Within HSE06+BSE, AlSiO3 (P-31m) (+2% uniaxial strain along [1-100]) (remark: doubtful: the reference from which the result counts may be unsound) is found to have a binding energy E_bind of the lowest momentum-direct exciton of 1.129 eV.
H3Se2 (P1) was studied in HSE06+BSE, where its binding energy E_bind of the lowest momentum-direct exciton equals 1.885 eV and its energy of the lowest optically active exciton equals 3.223 eV.
Within HSE06+BSE, C10H22 (P-1) (at 1.5 GPa) is found to have a binding energy E_bind of the lowest momentum-direct exciton of 1.553 eV, an energy of the lowest optically active exciton of 7.125 eV and a RI at 589 nm (incl. excitons) of 1.748.
Within HSE06+BSE, LaAlTiO5 (C2/c) (remark: doubtful) is found to have a binding energy E_bind of the lowest momentum-direct exciton of 0.923 eV and a RI at 589 nm (incl. excitons) of 2.075.